Computed values

We ran HLE16 on NaLiMnBr2Cl2 (Pm) (remark: doubtful) and found that its mh* (harmonic average over directions) is 3.291 m0.
We ran HISS on Se substituting for S in KAuCdS2 (P2/c) (1 in 12) and found that its computed largest energy gap near the Fermi level is 3.311 eV and its computed HOMO-LUMO gap is 3.311 eV.
When a neutral V_Ru center in SrRuSi₃ (I4mm, no. 107) (25-atom cell) is calculated with r2SCAN+SOC, the electronic density of states near the Fermi level (within about 0.4 eV) is 0.382 states/eV per atom.
We ran DFT (PBEsol) on a Hf₂Ru(110) slab (P4/mmm, no. 123) (9.1 Å film) and found that its electronic density of states near the Fermi level (within about 0.2 eV) is 0.730 states/eV per atom.
We ran HSE06 hybrid DFT on a Sc₂CoGa(110) slab (Fm3̄m, no. 225) (9.0 Å film) (remark: not the ground state) and found that its computed E_gap is 0.00 eV.
We ran DFT (PBEsol) on a Sn_Sb center (10-fold site) in Ni₅Sb₂ (P1̄, no. 2) (1 in 8) and found that its electronic density of states near the Fermi level (within about 0.4 eV) is 0.750 states/eV per atom.
We ran DFT (PBEsol) on a Ba_La center in La₂Ir₂Cu (C2/m, no. 12) (1 in 12) (remark: doubtful: it relaxed to a cell whose proportions differ from the given one's by over 8%) and found that its substitution energy E_sub is 1.28 eV.
We ran HSE06+D3 on a two-dimensional structure of LaH₂Cl (R3̄m, no. 166) (3 layers) and found that its computed E_gap is 3.19 eV.
We ran r2SCAN meta-GGA on Y₆NiSi₂ (P6̄2m, no. 189) and found that its volume per atom is 24.8 A^3/atom.
When a Pt_Ru center in NbRuCoAg (Pmmm, no. 47) (25% Pt) is calculated with PBEsol+DMFT, the largest screened d-shell local moment in the paramagnetic phase is 0.400 μB and the largest instantaneous d-shell moment m_inst is 1.732 μB.
When the (100) surface of ScHfTi2Sb2 (I4mm) (9.9 Å film) is calculated with DFT (PBEsol), the surface energy σ is 1.74 J m⁻².
We ran r2SCAN meta-GGA on a Sr₂Ag₂PBi(112̄0) slab (P3m1, no. 156) (6.9 Å film) (remark: doubtful: it includes the strain energy of another functional's geometry) and found that its surface energy σ is 0.55 J m⁻².